Within r2SCAN+rVV10, monoclinic ferroelectric P2S6Sn2 is found to have a cv at 298 K of 0.440 J/g·K.

B2Ca3N4 in No. 58 was studied in r²SCAN, where its cv at 298 K equals 0.815 J/g·K.

Ba3O7Sr4 in No. 71 was studied in r²SCAN, where its cv at 298 K equals 0.367 J/g·K.

Within r2SCAN+U, MnSc2CrO6 in P21/c is found to have a cv at 298 K of 0.634 J/g·K.

Within r²SCAN, BiO3Zn in No. 146 is found to have a cv at 298 K of 0.326 J/g·K.

Within r2SCAN+rVV10, As4Ca3Sr2 in No. 14 is found to have a cv at 298 K of 0.361 J/g·K.

Within r2SCAN+rVV10, Se5SnSr4 in No. 79 is found to have a cv at 298 K of 0.281 J/g·K.

Cl8O2Se2Sn in No. 15 was studied in r2SCAN+rVV10, where its cv at 298 K equals 0.485 J/g·K.

Cr2O13P4 in No. 14 was studied in r2SCAN+U, where its cv at 298 K equals 0.669 J/g·K.

CaMgO2 in No. 59 was studied in r²SCAN, where its cv at 298 K equals 0.829 J/g·K.

C14H14MnN2O5S2 in C2/c was studied in r2SCAN+rVV10, where its cv at 298 K equals 0.960 J/g·K.

Rb2SiS3 in C2/m was studied in r2SCAN+rVV10, where its cv at 298 K equals 0.453 J/g·K.

F2NbS2 in No. 2 was studied in r2SCAN+rVV10, where its cv at 298 K equals 0.530 J/g·K.

Within r2SCAN+U, Co2O8P2Sr in No. 2 is found to have a cv at 298 K of 0.560 J/g·K.

Within r2SCAN+U, F6MgNiSr in No. 163 is found to have a cv at 298 K of 0.669 J/g·K.

CrCs2F6 in No. 225 was studied in r2SCAN+U, where its cv at 298 K equals 0.448 J/g·K.

Within r²SCAN, YbClF in P4/nmm is found to have a cv at 298 K of 0.305 J/g·K.

BiTiSbO6 in P312 was studied in r²SCAN, where its cv at 298 K equals 0.361 J/g·K.

Within r²SCAN, O5RuS in No. 15 is found to have a cv at 298 K of 0.525 J/g·K.

ZnSO4·H2O in C2/c was studied in r²SCAN, where its cv at 298 K equals 0.713 J/g·K.

AgBF4 in Pnma was studied in r²SCAN, where its cv at 298 K equals 0.558 J/g·K.

Within r2SCAN+rVV10, zinc-blende MgSe in F-43m is found to have a cv at 298 K of 0.443 J/g·K.

Within r²SCAN, LaHO in P4/nmm is found to have a cv at 298 K of 0.328 J/g·K.

NaBeAs in P63/mmc was studied in r²SCAN, where its cv at 298 K equals 0.593 J/g·K.